DFT results

When Pm-3m KNiF3(100) on Fd-3m ZnAl2O4(100) is calculated with r2SCAN+rVV10 with HSE06 band edges, the valence band discontinuity ΔEv (positive if higher in KNiF3) is -0.890 eV and the conduction band discontinuity ΔEc (positive if higher in KNiF3) is -0.686 eV.
We ran r2SCAN+rVV10 with HSE06 band edges on F-43m VFeSb(110) on Fd-3m Ge(110) and found that its valence band discontinuity ΔEv (positive if higher in VFeSb) is -0.316 eV and its conduction band discontinuity ΔEc (positive if higher in VFeSb) is 0.458 eV.
We ran r2SCAN+rVV10 with HSE06 band edges on tetragonal Ba2SnO4(001) on a cubic RbMnF3(100) substrate and found that its valence band discontinuity ΔEv (positive if higher in Ba2SnO4) is -0.122 eV and its conduction band discontinuity ΔEc (positive if higher in Ba2SnO4) is -1.19 eV.
We ran r2SCAN+rVV10 with HSE06 band edges on cubic NaCl(100) on a hexagonal SrP(10-10) substrate and found that its valence band discontinuity ΔEv (positive if higher in NaCl) is -5.12 eV and its conduction band discontinuity ΔEc (positive if higher in NaCl) is 0.425 eV.
We ran r2SCAN+rVV10 with HSE06 band edges on InSe(0001) (P-6m2) on a cubic InP(111)B substrate and found that its valence band discontinuity ΔEv (positive if higher in InSe) is -0.786 eV and its conduction band discontinuity ΔEc (positive if higher in InSe) is -1.07 eV.
When Fm-3m Mg2Sn(110) on I-42d CuGaS2(110), fit 3 is calculated with r2SCAN+rVV10 with HSE06 band edges, the valence band discontinuity ΔEv (positive if higher in Mg2Sn) is 1.26 eV and the conduction band discontinuity ΔEc (positive if higher in Mg2Sn) is -0.887 eV.
We ran r2SCAN+rVV10 with HSE06 band edges on Pm-3m Sr3BiN(110) on I-42m NiSi3P4(102) and found that its valence band discontinuity ΔEv (positive if higher in Sr3BiN) is 0.467 eV and its conduction band discontinuity ΔEc (positive if higher in Sr3BiN) is 0.279 eV.
We ran r2SCAN+rVV10 with HSE06 band edges on rock-salt NdN(100) on a cubic CaSe(100) substrate (remark: 4f levels left out) and found that its valence band discontinuity ΔEv (positive if higher in NdN) is 0.834 eV and its conduction band discontinuity ΔEc (positive if higher in NdN) is -1.52 eV.
When cubic LaN(100) on a cubic GaAs(100) substrate is calculated with r2SCAN+rVV10 with HSE06 band edges, the valence band discontinuity ΔEv (positive if higher in LaN) is -0.818 eV and the conduction band discontinuity ΔEc (positive if higher in LaN) is -1.48 eV.
We ran r2SCAN+rVV10 with HSE06 band edges on hexagonal Al5C3N(0001) on a tetragonal AgInS2(101) substrate and found that its valence band discontinuity ΔEv (positive if higher in Al5C3N) is 0.631 eV and its conduction band discontinuity ΔEc (positive if higher in Al5C3N) is 1.48 eV.
When orthorhombic SiSe2(010) on a cubic ZnSe(110) substrate is calculated with r2SCAN+rVV10 with HSE06 band edges, the valence band discontinuity ΔEv (positive if higher in SiSe2) is -0.127 eV and the conduction band discontinuity ΔEc (positive if higher in SiSe2) is 0.188 eV.
When rhombohedral CuAlO2(01-12) on a hexagonal MoSe2(0001) substrate is calculated with r2SCAN+rVV10 with HSE06 band edges, the valence band discontinuity ΔEv (positive if higher in CuAlO2) is -0.630 eV and the conduction band discontinuity ΔEc (positive if higher in CuAlO2) is 1.47 eV.
We ran r2SCAN+rVV10 with HSE06 band edges on hexagonal GaS(0001) on a cubic BeSe(111)A substrate and found that its valence band discontinuity ΔEv (positive if higher in GaS) is -1.36 eV and its conduction band discontinuity ΔEc (positive if higher in GaS) is -2.42 eV.
We ran r2SCAN+rVV10 with HSE06 band edges on rhombohedral La4Ti3O12(01-12) on a cubic Si(110) substrate, coincidence cell 2 and found that its valence band discontinuity ΔEv (positive if higher in La4Ti3O12) is -3.00 eV and its conduction band discontinuity ΔEc (positive if higher in La4Ti3O12) is 0.375 eV.
When marcasite-type OsSb2(010) on a tetragonal AlInAs2(100) [zincblende (110)] substrate is calculated with r2SCAN+rVV10 with HSE06 band edges, the valence band discontinuity ΔEv (positive if higher in OsSb2) is -0.124 eV and the conduction band discontinuity ΔEc (positive if higher in OsSb2) is -0.638 eV.
When perovskite CaSnO3(010) on a cubic ZnSe(100) substrate, coincidence cell 2 is calculated with r2SCAN+rVV10 with HSE06 band edges, the valence band discontinuity ΔEv (positive if higher in CaSnO3) is -1.90 eV and the conduction band discontinuity ΔEc (positive if higher in CaSnO3) is -0.0371 eV.
When chalcopyrite AgAlTe2(101) on a hexagonal SrAgP(0001) substrate is calculated with r2SCAN+rVV10 with HSE06 band edges, the valence band discontinuity ΔEv (positive if higher in AgAlTe2) is -1.97 eV and the conduction band discontinuity ΔEc (positive if higher in AgAlTe2) is -0.954 eV.
When orthorhombic InS(010) on a cubic SrZrO3(110) substrate, coincidence cell 2 is calculated with r2SCAN+rVV10 with HSE06 band edges, the valence band discontinuity ΔEv (positive if higher in InS) is 1.83 eV and the conduction band discontinuity ΔEc (positive if higher in InS) is -1.13 eV.
When cubic GaAs(110) on a perovskite YScO3(100) substrate, coincidence cell 2 is calculated with r2SCAN+rVV10 with HSE06 band edges, the valence band discontinuity ΔEv (positive if higher in GaAs) is 3.25 eV and the conduction band discontinuity ΔEc (positive if higher in GaAs) is -1.75 eV.
We ran r2SCAN+rVV10 with HSE06 band edges on cubic GaAs(100) on an orthorhombic BaTiO3(100) substrate, coincidence cell 2 and found that its valence band discontinuity ΔEv (positive if higher in GaAs) is 2.79 eV and its conduction band discontinuity ΔEc (positive if higher in GaAs) is 0.584 eV.
When orthorhombic Rb2P3(001) on a tetragonal SnO2(110) substrate is calculated with r2SCAN+rVV10 with HSE06 band edges, the valence band discontinuity ΔEv (positive if higher in Rb2P3) is 3.24 eV and the conduction band discontinuity ΔEc (positive if higher in Rb2P3) is 1.74 eV.
When monoclinic Ca3V2O8(201) on a tetragonal CuGaSe2(103) substrate is calculated with r2SCAN+rVV10 with HSE06 band edges, the valence band discontinuity ΔEv (positive if higher in Ca3V2O8) is -3.59 eV and the conduction band discontinuity ΔEc (positive if higher in Ca3V2O8) is 0.0473 eV.
We ran r2SCAN+rVV10 with HSE06 band edges on cubic BaZrO3(100) on a tetragonal PdS(001) substrate and found that its valence band discontinuity ΔEv (positive if higher in BaZrO3) is -1.23 eV and its conduction band discontinuity ΔEc (positive if higher in BaZrO3) is 2.57 eV.
We ran r2SCAN+rVV10 with HSE06 band edges on Pcca BiGaO3(001) on Fm-3m MgS(100) and found that its valence band discontinuity ΔEv (positive if higher in BiGaO3) is -1.00 eV and its conduction band discontinuity ΔEc (positive if higher in BiGaO3) is -1.90 eV.